## AlCu (R-3m), ε = +2.4% along [0001], all other strain components zero
PET-OMat-S (machine-learned potential) results
lowest q = 0 optical phonon frequency ν_opt (minus sign if imaginary): 146.7 1/cm

## Ga5AlP6 (Cm), -1% [010] uniaxial strain
GGA-PBE results
length of lattice vector a: 12.92 Å
b: 3.855 Å
c-axis lattice parameter: 11.05 Å
density ρ: 3.748 g/cm^3
⟨dNN⟩: 2.375 Å
shortest P nearest-neighbour distance: 2.372 Å

## CdZn3O4 (Cm)
SevenNet-l3i5 (machine-learned potential) results
B0: 119 GPa

## Mo2Cr (P-3m1)
GGA-PBE results
V/N: 15 Å^3/atom

## ordered GaAs0.25P0.75 (P-43m), -1.2% [110] uniaxial strain
GFN1-xTB (tight binding) results
strain energy Es: 1.003 meV atom⁻¹
uniaxial stress σ (positive in tension): -1.194 GPa

## ordered W0.5Mo0.5S1.5Se0.5 (P3m1), -4.5% [0001] uniaxial strain
PBE+D3(BJ) results
remark: doubtful
static dielectric constant κ: 14

## TaP (P-6m2), at the lattice parameters of MoP
GGA-PBEsol results
⟨dNN⟩: 2.439 Å
mean bond length between the Ta site and its 6 nearest neighbours: 2.439 Å

## ordered PbTi0.5Zr0.5O3 (P4/mmm)
AM05 results
remark: doubtful
electron effective mass m*: 0.73 mₑ

## In3GaP4 (Cmmm)
GGA-PBE results
remark: doubtful: it includes the strain energy of another functional's geometry
ΔHf: 0.0 eV/atom

## BaCaYNbO6 (F-43m)
GGA-PBE results
V/N: 15 Å^3/atom

## BaFe2PbO6 (P4/mmm), (001)-plane biaxial strain: -0.8%
r2SCAN meta-GGA results
largest on-site spin moment: 3.306 μB

## TiSiC2 (P3m1), at the lattice parameters of HfSiC2
GGA-PBE results
hole effective mass (harmonic mean over directions): 0.647 mₑ

## Co3Ge2 (P-6m2), +1.5% [0001] uniaxial strain
CHGNet 0.3.0 (machine-learned potential) results
strain energy Es: 1.565 meV atom⁻¹
uniaxial stress σ (positive in tension): 2.481 GPa

## anti-CdCl2-type Cs2O (R-3m)
GGA-PBEsol results
lowest q = 0 optical phonon frequency ν_opt (minus sign if imaginary): 51.49 1/cm

## ordered AlAs0.5Sb0.5 (P4/mmm), under 4 GPa
r2SCAN meta-GGA results
remark: without LO-TO splitting
ω_max(Γ): 307 1/cm

## Zn2Ge (Fd-3m), at the lattice parameters of Au2Ge
GGA-PBEsol results
calculated Eg: 0.0 eV